First-principles data

We ran PBEsol on La4Ni3PdO10 (P-1) (remark: doubtful) and found that its volume is 12.5 Å³/atom. When TlPbI2Br (Pmmm) (at 1.5 GPa) is calculated with r²SCAN (remark: doubtful), the mean electron mass is 0.55 m_e. When Cu2CoAl2 (I4/mmm) is calculated with PBEsol, the volume is 12.6 Å³/atom. When YS2 (C2/m) is calculated with r²SCAN, the transverse speed of sound in a polycrystal is 2.990 km/s and the elastic Debye temperature is 350.2 K.